{"formula": "reaction MoH2Cp2(g) + 2/3 Si3H8(g) → MoSi2(s) + 2 CpH(g) + 8/3 H2(g)", "xc": "optB88-vdW//rev-vdW-DF2", "remark": "this method missed its lab check, putting depositions too far uphill", "electronic reaction energy [eV]": -1.34, "reaction free energy with each gas at 1 bar (200 °C) [eV]": -3.06, "reaction free energy with each gas at 1 bar (300 °C) [eV]": -3.41, "reaction free energy with each gas at 1 bar (400 °C) [eV]": -3.75}
{"formula": "amorphous 1:4:1 indium-gallium-zinc oxide", "case": "O atom (neighbours Ga at 1.87 Å (which has 4 O), Zn at 1.93 Å (4 O), In at 2.23 Å (6 O); 1.43 Å from the defect) at an O vacancy (charge +2; the missing O was bonded to 2 Ga and 1 Zn; nearest metals Zn at 2.0 Å, Ga at 2.3 Å, Ga at 2.6 Å, In at 3.0 Å and Ga at 3.7 Å)", "xc": "LAK with a full core hole on r²SCAN geometries", "remark": "such values missed their lab check; a learned potential made the glass; includes a lasting rearrangement of the glass", "shift of the onset of the O K-edge absorption (relative to the same atom without the defect) [eV]": 0.29, "shift of the centroid of the O K-edge absorption (relative to the same atom without the defect) [eV]": -0.71}
{"formula": "HCO adsorbed on CH2CHCHCH2-precovered Ru(0001) with 2.0 CH2CHCHCH2 per nm²", "case": "A = 1.02 nm²", "xc": "rev-vdW-DF2", "remark": "this method missed its lab check on clean surfaces; an adsorbed state may be short-lived", "formation energy (against CH4(g), H2O(g) and H2(g)) [eV]": 1.08}
{"formula": "amorphous In-Ga oxide (In:Ga = 1:2)", "case": "O atom (bonded to 1 In and 2 Ga; 2.23 Å from the defect) at interstitial H (charge +1; as a hydroxyl; nearest metals Ga at 2.5 Å, In at 2.9 Å, In at 2.9 Å, Ga at 3.0 Å and Ga at 3.2 Å)", "xc": "DFT-r2SCAN", "remark": "such values missed their lab check; a learned potential made the glass; the structure isn't a minimum in HSE06", "quadrupole coupling C_Q of ¹⁷O [MHz]": 5.10, "field-gradient asymmetry η": 0.20}
{"formula": "Cl interstitial in amorphous InGaZnO4", "case": "average over sites", "xc": "HSE06 + transition-state theory with r²SCAN prefactors", "remark": "a learned potential made the glass; not checked against measurements; a lower hop is often missed; one hop doesn't show how mobile it is", "log10 of the lowest-barrier hop's rate per second (charge -1, Cl moves to another place, at 100 °C)": -3.7, "log10 of the lowest-barrier hop's rate per second (charge -1, Cl moves to another place, at 250 °C)": 1.0, "log10 of the lowest-barrier hop's rate per second (charge -1, Cl moves to another place, at 400 °C)": 3.6}
{"formula": "bare Ir(111)", "case": "surface Ir atom (bonded to 9 Ir, and to C and W of the adsorbate; 0.2 Å above the adsorbate-free surface's top heavy atom; one of 2 alike) beside the adsorbed product of the step W(CO)6 → W(CO)5* + CO*, coverage 0.98 per nm²", "xc": "r²SCAN+rVV10", "remark": "the product may have lower forms", "shortest bond length Ir-Ir [Å]": 2.70, "longest bond length Ir-Ir [Å]": 2.87, "bond length Ir-C (to the adsorbate) [Å]": 2.02, "bond length Ir-W (to the adsorbate) [Å]": 2.77}
{"formula": "C", "sg": "Fd-3m", "case": "Mn on C's site, charge +1, spin 1, about C3v symmetry, nucleus: C with 4 C at 1.54 to 1.55 Å, 2.97 Å from the atom with the most spin, mean of 12 alike", "xc": "DFT-HSE06", "isotropic ¹³C hyperfine coupling a [MHz]": -1.09, "axial ¹³C hyperfine coupling b (A∥ = a + 2b) [MHz]": 0.89, "net spin on the atom (in its Voronoi cell) [electrons]": -0.002, "net p spin on the atom (in its PAW sphere) [electrons]": -0.002}
{"formula": "amorphous 5:1:3 indium-gallium-zinc oxide", "case": "O atom (bonded to 2 In and 2 Zn; 2.87 Å from the defect) at interstitial H (charge +1; as a hydroxyl; nearest metals Zn at 2.4 Å, Ga at 2.4 Å, In at 2.4 Å, In at 2.5 Å and Zn at 2.6 Å)", "xc": "LAK on r²SCAN geometries", "remark": "such values missed their lab check; a learned potential made the glass", "quadrupole coupling C_Q of ¹⁷O [MHz]": -0.84}
{"formula": "Mg5/Ti(0001)", "case": "lowest-lying isomer found, unreacted with the support", "xc": "RPBE", "remark": "the same calculation in r2SCAN+rVV10 missed its lab check; a larger cell may hold a lower, longer shape; the slab's magnetism may be an artefact", "binding energy per atom against isolated adatoms (positive if bound) [eV]": -0.02, "energy to detach one atom as an isolated adatom [eV]": -0.05, "energy per atom relative to the bulk metal [eV]": -0.28, "binding energy per atom against free atoms (positive if bound) [eV]": 1.62, "energy to split into adsorbed clusters of 3 and 2 atoms [eV]": -0.01}
{"formula": "shorted PbZr0.5Ti0.5O3-based FeCAP (P4mm phase, (001) orientation) with Al(001) electrodes", "case": "16 cation planes thick, ending in (Zr,Ti)O2 below and PbO above, ordered alloy, fcc Al strained to fit the film, abrupt single-domain model, at the top electrode", "xc": "LDA on r²SCAN+rVV10 geometries", "remark": "the same calculation in r2SCAN+rVV10 missed its lab check; an electrode reconstructed; carriers spilled into the film in r2SCAN+rVV10, so barriers and fields reflect a pinned band edge, not the interface; includes any change in the interface's bonding", "change in the electron barrier on polarization switching (pointing away from the electrode minus toward it) [eV]": 0.34}
{"formula": "a shorted capacitor of wurtzite Al0.67Sc0.33N (0001) between Ru(0001) electrodes", "case": "10 cation planes thick, ordered alloy with zigzag chains of the rarer cation, hcp Ru strained to fit the film, abrupt single-domain model", "xc": "HSE06 band edges on the r²SCAN+rVV10 line-up", "remark": "this method missed its lab check", "electron barrier (interface that the polarization points away from) [eV]": 1.77, "electron barrier (interface that the polarization points toward) [eV]": 2.09, "hole barrier (interface that the polarization points away from) [eV]": 2.47, "hole barrier (interface that the polarization points toward) [eV]": 2.15}
{"formula": "α-AlF3(01-12) at its fivefold site", "case": "reaction Al(CF3COO)2* + F* + CF3COOH(g) → Al(CF3COO)3* + HF(g) at a top Al atom (originally bonded to 5 F), 1.92 nm² cell", "xc": "HSE06-D3(BJ)//r²SCAN+rVV10", "remark": "not checked against measurements; a state may be metastable", "reaction energy of the ligand's uptake [eV]": 0.93}